According to r2SCAN+U, FeCr2Ti3(PO4)6 (P1) has an electrons per atom (filled shells, Fe 3d) of 6.1, a band centre from the valence band top (filled shells, Fe 3d) of -3.40 eV, an electrons per atom (filled shells, Cr 3d) of 4.3, a band centre from the valence band top (filled shells, Cr 3d) of -2.08 eV, an electrons per atom (filled shells, Ti 3d) of 1.9 and a band centre from the valence band top (filled shells, Ti 3d) of -6.52 eV.